Simulation summary

PBEsol gives the (010) surface of TiW3 (Immm) (8.9 Å film) a density of states N(E) averaged over approximately E_F ± 0.2 eV of 0.948 states/eV per atom. PBEsol gives a (101) film of PdAuAl4 (about 14 Å thick ({111} on the underlying cubic axes), with Sn for the outermost Al) a density of states N(E) averaged over approximately E_F ± 0.2 eV of 0.452 states/eV per atom. PBEsol+SOC gives the (110) facet of Cr1 Ga1 Ir1 Ru1 (F-43m) (6.3 Å film) (remark: not the ground state) a density of states N(E) averaged over approximately E_F ± 0.2 eV of 1.156 states/eV per atom, a largest on-site spin moment of 2.271 Bohr magnetons and a largest magnitude of the atomic orbital moment μ_L of 0.078 Bohr magnetons. LDA gives a (010)-oriented slab of Al2 Ru3 Ti1 (about 13 Å thick ({110} on the underlying cubic axes)) a density of states N(E) averaged over approximately E_F ± 0.2 eV of 0.799 states/eV per atom. PBEsol predicts that the (10-10) facet of Ga1 La1 Pd2 (P6_3/mmc) (11.4 Å film) has a density of states N(E) averaged over approximately E_F ± 0.2 eV of 0.580 states/eV per atom. mBEEF gives the (110) facet of Ag1 Mg1 Pt1 Zr1 (F-43m) (9.3 Å film) a density of states N(E) averaged over approximately E_F ± 0.2 eV of 0.628 states/eV per atom. BEEF-vdW gives the (001) surface of Ti5Se4 (I4/m) (6.9 Å film) a density of states N(E) averaged over approximately E_F ± 0.2 eV of 1.176 states/eV per atom. HISS predicts that the (10-10) facet of B1 Hf4 In2 N1 (P-3m1) (11.5 Å film) has a density of states N(E) averaged over approximately E_F ± 0.2 eV of 0.430 states/eV per atom. BLYP gives a (110)-oriented slab of Cu2 La1 Sb1 Sn1 (about 9 Å thick ({100} on the underlying tetragonal axes), with Zn for the outermost Cu) a density of states N(E) averaged over approximately E_F ± 0.2 eV of 0.257 states/eV per atom. vdW-DF2 predicts that Ta (Im-3m) has a density of states N(E) averaged over approximately E_F ± 0.2 eV of 1.382 states/eV per atom and an average Fermi velocity of 5.879 10⁵ m/s. HSE06 predicts that the (11-20) facet of As1 B1 Nb2 (P6_3/mmc) (5.0 Å film) has a density of states N(E) averaged over approximately E_F ± 0.2 eV of 0.291 states/eV per atom. PBEsol gives the (010) facet of Co1 Fe2 Mn3 (Cmm2) (7.9 Å film) (remark: doubtful) a density of states N(E) averaged over approximately E_F ± 0.2 eV of 1.350 states/eV per atom, a spin polarization around the Fermi energy of 13.68 % and a largest on-site spin moment of 3.070 Bohr magnetons. PBEsol predicts that the (0001) facet of In3 Sc1 Ti3 (P6_3/m) (7.0 Å film) has a density of states N(E) averaged over approximately E_F ± 0.2 eV of 1.592 states/eV per atom. HSE06+D3(BJ) gives Bi1 Ti1 (P4/nmm) a density of states N(E) averaged over approximately E_F ± 0.2 eV of 0.492 states/eV per atom and an average Fermi velocity of 6.501 10⁵ m/s. optB86b-vdW predicts that Cu2 P1 Se4 (I-42m) has a density of states N(E) averaged over approximately E_F ± 0.2 eV of 0.836 states/eV per atom. HSE06 predicts that the (100) facet of Ag1 Cu1 Ge2 La1 (I-4m2) (4.3 Å film) has a density of states N(E) averaged over approximately E_F ± 0.2 eV of 0.356 states/eV per atom. PBEsol predicts that the (110) facet of Mo1 W5 (C2/m) (12.0 Å film) has a density of states N(E) averaged over approximately E_F ± 0.2 eV of 0.725 states/eV per atom. PBEsol gives the (100) facet of Au7 Ca3 Pd2 (C2/m) (13.5 Å film) a density of states N(E) averaged over approximately E_F ± 0.2 eV of 0.395 states/eV per atom. TM predicts that Cr1 Ir1 Ti1 Zn1 (F-43m) has a density of states N(E) averaged over approximately E_F ± 0.2 eV of 0.228 states/eV per atom, an average Fermi velocity of 2.213 10⁵ m/s, a spin polarization around the Fermi energy of -70.61 % and a largest on-site spin moment of 2.910 Bohr magnetons. r²SCAN predicts that the (110) facet of CsCl-type NpAs (12.1 Å film) has a density of states N(E) averaged over approximately E_F ± 0.2 eV of 0.932 states/eV per atom, a spin polarization around the Fermi energy of 81.64 % and a largest on-site spin moment of 3.992 Bohr magnetons. r2SCAN-L predicts that the (110) surface of ZrIr2Zn (Fm-3m) (8.9 Å film) has a density of states N(E) averaged over approximately E_F ± 0.2 eV of 0.450 states/eV per atom. HSEsol gives Nb8 Pt1 (I4/mmm) a density of states N(E) averaged over approximately E_F ± 0.2 eV of 0.640 states/eV per atom. WC gives a (100)-oriented slab of Ag2 Ga1 Y8 (about 8 Å thick (on the ordered crystal's own axes), with Cd for the outermost Ag) a density of states N(E) averaged over approximately E_F ± 0.2 eV of 1.287 states/eV per atom. r²SCAN predicts that L21 ZrPd2In has a density of states N(E) averaged over approximately E_F ± 0.2 eV of 0.637 states/eV per atom and an average Fermi velocity of 4.358 10⁵ m/s.